Simulation summary

With HSE06-D3(BJ)//r2SCAN+rVV10, we obtain for the ligand transfer F* + B(CH3)3 → CH3* + BF(CH3)2, which hands CH3 to the added Al atom (originally bonded to 5 F) on α-AlF3(01-12) with one added AlF3 unit (1.92 nm² cell) (remark: not checked against measurements) a pre-reaction adsorption energy, negative for a bound state of -0.62 eV, a ΔE<sub>rxn</sub> (separated reactants → adsorbed products, before desorption) of -0.06 eV and an energy of the separated products relative to the separated reactants, in the most stable surface configuration found of 0.16 eV. Calculations on the etch step (*Ge)(*GeH)GeCl2 + HCl(g) → (*Ge)GeCl3 + *GeH2 (HCl breaking the Ge-Ge chain bond; once the site has reacted with 1 HCl) on slab of Ge(110) whose top-layer atoms are each capped with one H (simulation box with 1.36 nm² in-plane area) with HSE06-D3(BJ)//r2SCAN+rVV10 (remark: not checked against measurements) yield a pre-reaction adsorption energy (negative = favorable) of -0.31 eV and a reaction energy from separated reactants to product at the most favorable site found of 0.72 eV. With RPBE//r2SCAN+rVV10, we obtain for the reaction O-H* + Si2Cl6 → O-Si(SiCl3)Cl2* + HCl (first ligand exchange; SiCl3 = trichlorosilyl) on β-Si3N4(0001) with 6.0 OH and 6.0 NH per nm² (1.50 nm² cell) (remark: not checked against measurements; a more strongly bound state lies off this path; the gas binds more strongly elsewhere, from where a barrier would be higher) an adsorption energy prior to reaction (negative values indicate binding) of 0.24 eV. With rev-vdW-DF2//r2SCAN+rVV10, we obtain for the reaction O-SiMe2Cl* + H2O → O-SiMe2(OH)* + HCl (co-reactant's ligand exchange; following O-H* + SiMe2Cl2 → O-SiMe2Cl* + HCl; the grafted Si is bonded to one O of the surface) on hydroxylated α-cristobalite SiO<sub>2</sub>(101) (single silanols, 4.9 OH/nm²) (simulation box cross-sectional area: 1.63 nm2) (remark: not checked against measurements) an adsorption energy prior to reaction (negative values indicate binding) of -0.71 eV, an E(separated products) − E(separated reactants) of -0.15 eV, an energy of the adsorbed products relative to the separated reactants, prior to desorption of -0.63 eV and a volatile by-product desorption energy of 0.47 eV. Calculations on the etch step (*Si)2SiBr2 + Br2(g) → (*Si)SiBr3 + *SiBr (Br2 breaking the Si-Si back bond; once the site has reacted with 1 HBr) on Si(100)-(2×1), with one H on each dimer atom (1.18 nm² cell) with HSE06-D3(BJ)//r2SCAN+rVV10 (remark: not checked against measurements) yield a pre-reaction adsorption energy (negative = favorable) of -0.46 eV, a relative energy of the product (separated reactants = 0) of -1.13 eV and a reaction energy from separated reactants to product at the most favorable site found of -1.47 eV. Calculations on the reaction Al(CH3)3(g) → Al(CH3)2* + CH3* (dissociative adsorption; Al(CH3)2 goes to the As atom and CH3 to the Ga atom) at two bonded surface atoms (bare Ga and bare As) on clean cation-polar (A) GaAs(111)-2×2 surface (slab model with a 1.66 nm² lateral cell) with ωB97M-V//r2SCAN+rVV10 (remark: not checked against measurements) yield an adsorption energy prior to reaction, negative for binding of -0.87 eV and a product energy referenced to the separated reactants of -1.34 eV. With RPBE//r2SCAN+rVV10, we obtain for the etch step SF6(g) → F (on 1 Ga) + SF5 (on 1 N) (SF6 breaking its S-F bond) on (10-10) face of GaN with no preadsorbed species (simulation box with 0.99 nm² in-plane area) (remark: not checked against measurements) a pre-reaction adsorption energy (negative = favorable) of 0.26 eV and a relative energy of the product (separated reactants = 0) of -1.00 eV. With r2SCAN+rVV10, we obtain for the etch step O3(g) → O (on 1 Ti) + O2 (on 2 Ti) (O3 breaking its O-O bond) on bare TiN(100) (1.16 nm² cell) (remark: not checked against measurements) a pre-reaction adsorption energy, negative for a bound state of -4.97 eV and an energy of reaction, separated reactants to product of -8.03 eV. With RPBE//r2SCAN+rVV10, we obtain for the reaction O-H* + Ti(OiPr)4 → O-Ti(OiPr)3* + iPrOH (first ligand exchange) on hydroxylated m-ZrO<sub>2</sub>(-111) (2.3 terminal OH, 2.3 bridging OH and 2.3 H<sub>2</sub>O per nm²) (slab model with a 1.33 nm² lateral cell) (remark: not checked against measurements) an adsorption energy prior to reaction, negative for binding of 1.25 eV, an energy of reaction between isolated reactants and isolated products of 0.46 eV, an energy change from the separated reactants to the separated products, at the energetically preferred site found of 0.21 eV, a ΔE<sub>rxn</sub> from the separated reactants to the adsorbed products, prior to desorption of 1.68 eV and an energy of desorption of the gaseous product of -1.22 eV. With r2SCAN+rVV10, we obtain for the ligand transfer F* + HBr → Br* + HF, which hands Br to a top Li atom (originally bonded to 5 F) on (100) surface of LiF (periodic surface cell, 1.18 nm² in area) (remark: not checked against measurements) a pre-reaction adsorption energy, negative for a bound state of -0.32 eV, an E<sub>rxn</sub>, isolated reactants to isolated products of 0.33 eV, a ΔE<sub>rxn</sub> (separated reactants → adsorbed products, before desorption) of -0.08 eV and a ΔE<sub>des</sub> of the gaseous product of 0.41 eV. With ωB97M-V//r2SCAN+rVV10, we obtain for the reaction O-H* + InI3 → O-InI2* + HI (first ligand exchange) on hydroxylated bixbyite In<sub>2</sub>O<sub>3</sub>(111) with 3.4×10¹⁴ cm⁻² bridging OH groups (slab model with a 1.78 nm² lateral cell) (remark: not checked against measurements) an adsorption energy prior to reaction, negative for binding of -2.58 eV, an energy of reaction between isolated reactants and isolated products of -0.33 eV and an energy change from the separated reactants to the separated products, at the energetically preferred site found of -0.42 eV. With RPBE//r2SCAN+rVV10, we obtain for the reaction Pt(MeCp)Me3 → Pt(MeCp)Me2* + Me* (dissociative adsorption) on Ir(111)-(2×2)-O, 0.25 ML in fcc hollows (slab model with a 1.02 nm² lateral cell) (remark: not checked against measurements) an adsorption energy prior to reaction, negative for binding of 0.42 eV and a product energy referenced to the separated reactants of 0.42 eV. Calculations on the reaction OH* + EtOH → OEt* + H2O (surface group's replacement) on hydroxylated anatase TiO<sub>2</sub>(001), OH_t density = 4.7 nm⁻² (t = terminal) (slab model with a 1.28 nm² lateral cell) with rev-vdW-DF2//r2SCAN+rVV10 (remark: not checked against measurements) yield an adsorption energy prior to reaction, negative for binding of -0.81 eV, an energy of reaction between isolated reactants and isolated products of -0.23 eV, a ΔE<sub>rxn</sub> from the separated reactants to the adsorbed products, prior to desorption of -0.44 eV and an energy of desorption of the gaseous product of 0.21 eV. Calculations on the ligand transfer O* + CF4 → O-CF3* + F*, which hands F to a top Sn atom (originally bonded to 5 O) on bare rutile-phase SnO<sub>2</sub>(110) slab (periodic surface cell, 1.29 nm² in area) with ωB97M-V//r2SCAN+rVV10 (remark: not checked against measurements; sensitive to the slab's thickness) yield a pre-reaction adsorption energy, negative for a bound state of -0.48 eV and an energy of reaction, separated reactants to product of -2.14 eV. Calculations on the reaction SiH2(g) + H* → SiH3* (insertion in a surface bond) at a surface Si atom on H/3C-SiC(001)-2×1 (slab model with a 1.52 nm² lateral cell) with r2SCAN+rVV10 (remark: not checked against measurements; a structure isn't fully relaxed) yield an adsorption energy prior to reaction, negative for binding of -1.09 eV and a product energy referenced to the separated reactants of -2.71 eV. Calculations on the ligand transfer F* + CCl4 → Cl* + CFCl3, which hands Cl to a top La atom (originally bonded to 9 F) on (0001) surface of LaF<sub>3</sub> (periodic surface cell, 1.33 nm² in area) with rev-vdW-DF2//r2SCAN+rVV10 (remark: not checked against measurements) yield a pre-reaction adsorption energy, negative for a bound state of -0.44 eV.